Calculated properties

When one H trapped in an O vacancy in amorphous InGaZnO4 (charge +1, with H bonded to Zn at 1.80 Å, Ga at 1.83 Å, In at 2.27 Å, and 2.53 Å from the nearest O) is calculated with r2SCAN (remark: a learned potential made the glass; this method's wavenumbers just missed their lab check), the highest harmonic wavenumber of H is 1224 cm-1 and the Bader charge of H is -0.49 e.